Simulation summary

Q: What does PBEsol give for Sn substituting for Sb (site 5 of 5) in Ga7As2Sb5 (Cm) (1 in 15)?
A: The substitution energy is 0.59 eV.

Task: estimate the r²SCAN result for Ba on the Mg site in MgRh2 (No. 227) (substituted fraction x = 1/8) (remark: doubtful).
Answer: substitution energy 1.18 eV

Task: estimate the MACE-MPA-0 (machine-learned potential) result for Zr on the Ti site in Ti2In3 (No. 83) (substituted fraction x = 1/12).
Answer: substitution energy -0.41 eV

Task: estimate the OFR2 result for In on the Sn site in Au7Ag3Sn2 (No. 10) (substituted fraction x = 1/4) (remark: doubtful: it includes the strain energy of another functional's geometry).
Answer: substitution energy -0.31 eV

Q: What does r²SCAN give for Ge substituting for In in La3InO (R-3m) (1 in 7)?
A: The substitution energy is 0.15 eV.

Task: estimate the SevenNet-l3i5 (machine-learned potential) result for Cd on the In site in WPt6In (No. 123) (substituted fraction x = 1/4).
Answer: substitution energy 0.46 eV

Q: What does PBEsol give for Zn substituting for Cu in LaCuO3 (Imma) (1 in 8)?
A: The substitution energy is -1.05 eV.

Q: What does PET-OMat-S (machine-learned potential) give for Zr on the Ti site in TiNb2C2 (No. 15) (substituted fraction x = 1/6)?
A: The substitution energy is 0.23 eV.